Computed values

When the Si(Ga) defect (5-fold site) in Ga2O3 (gallium sesquioxide) (space group R3m, rhombohedral) (1 out of 14) is calculated with TM (remark: doubtful: it includes the strain energy of another functional's geometry), the substitution energy E_sub is -1.21 eV.
We ran PET-OMAD-S (machine-learned potential) on BaCaCdAsBi (space group Cmc21, orthorhombic) and found that its min. optical phonon freq. at Γ (imag. as negative) is 40.57 cm⁻¹.
We ran HSE12 on NbW3C4 (space group Fmm2, orthorhombic) (remark: doubtful: it includes the strain energy of another functional's geometry) and found that its enthalpy of mixing ΔH_mix from the P-6m2 end members WC and NbC is 15.96 meV/atom.
When LaSc3O6 (space group R3) is calculated with r2SCAN-L (remark: doubtful: the cell isn't fully relaxed), the hole eff. mass (directional harmonic avg.) is 2.307 mₑ and the enthalpy of mixing ΔH_mix from the R-3c end members La2O3 and Sc2O3 is -0.841 meV/atom.
When the (010) surface of Y2Se2Te (space group Immm) (8.4 Å film) is calculated with DFT (PBEsol), the surface energy is 0.40 J m-2.
When a (0001) slab of Cu3Sn (roughly 8 angstroms thick) is calculated with r2SCAN meta-GGA, the electronic DOS in a window of about ±0.2 eV centered on the Fermi energy is 0.268 states/eV per atom.
When the neutral V(Sn) defect in In3Sn (space group P4/mmm, tetragonal) (supercell of 32 atoms) is calculated with HSE06 hybrid DFT (remark: doubtful), the electronic DOS in a window of about ±0.4 eV centered on the Fermi energy is 0.433 states/eV per atom.
We ran DFT-LDA on a 2D form of Pt3TeSe5 (space group R3, rhombohedral) (1 monolayer) (remark: doubtful) and found that its VBM depth below vacuum is 5.64 eV.
When Ca2IrAgC (space group P4/mmm, tetragonal) is calculated with DFT (PBEsol), the electronic DOS in a window of about ±0.4 eV centered on the Fermi energy is 0.370 states/eV per atom.
When a 2D form of HfNbSn2S8 (space group Pm, monoclinic) (1 monolayer) is calculated with r2SCAN+SOC (remark: doubtful: it includes the strain energy of another functional's geometry), the E_form is -0.95 eV per atom.
When the (110) surface of Ir4Rh5 (space group I4/mmm) (11.4 Å film) is calculated with DFT-LDA (remark: doubtful: it includes the strain energy of another functional's geometry), the surface energy is 3.66 J m-2.
We ran DFT (PBEsol) on a (110) slab of VCoAs (roughly 8 angstroms thick, using the ordered phase's crystallographic axes, outermost cobalt atoms replaced by iron) and found that its E_vac − E_F is 4.58 eV.
We ran PET-OMat-S+D3(BJ) (machine-learned potential) on Rb2NiBi2 (space group Cmcm, orthorhombic) and found that its bulk modulus B is 15 GPa.
When the (10-10) surface plane of HfNiGe (space group P63mc, hexagonal) (3.5 Å thin film) is calculated with BEEF-vdW, the E_vac − E_F is 4.82 eV.
We ran r2SCAN meta-GGA on In substituting for Si in NiSi (space group Pmmn) (1 in 16) and found that its substitution energy E_sub is 1.53 eV.
When the (10-11) surface plane of Fe3Al (triiron aluminide) (space group P63/mmc, hexagonal) (9.0 Å thin film) is calculated with BLYP, the E_vac − E_F is 3.86 eV.
When the (010) surface plane of ScNb2B4 (space group Immm, orthorhombic) (8.4 Å thin film) is calculated with HSE06 hybrid DFT, the E_vac − E_F is 4.24 eV.
We ran HSE06 hybrid DFT on the neutral V(Te) defect (site 3 of 3) in Hg3Zn2Se2Te3 (space group Cm, monoclinic) (supercell of 30 atoms) and found that its calculated maximum gap around the Fermi energy is 1.226 eV and its calculated HOMO-LUMO energy gap ΔE_HL is 1.226 eV.
When the (110) surface plane of Nowotny–Juza lithium zinc arsenide (12.5 Å thin film) is calculated with PET-OMAD-S (machine-learned potential), the surface energy is 0.57 J m-2.
When a 2D form of ThNI (thorium nitride iodide) is calculated with HISS+SOC, the VBM depth below vacuum is 6.69 eV.
We ran r2SCAN+rVV10 on the (100) surface of CaScSe2 (space group P4/nmm) (7.9 Å film) and found that its surface energy is 1.00 J m-2.
We ran r2SCAN meta-GGA on Ba3CaMg2 (space group P4/mmm, tetragonal) and found that its unit-cell parameter a is 4.359 Å and its length of lattice vector c is 14.62 Å.
When the Pb(Cu) defect in stannite-type Cu2HgSnSe4 (1 out of 8) is calculated with MACE-MPA-0 (machine-learned potential), the substitution energy E_sub is 0.46 eV.
We ran r2SCAN meta-GGA on the (11-20) surface plane of SrCu (space group R-3m, rhombohedral) (6.4 Å thin film) and found that its average nearest-neighbor distance is 2.746 Å, its separation of the film's two opposite outermost atomic planes is 4.209 Å and its minimum atomic pair distance r_min is 2.384 Å.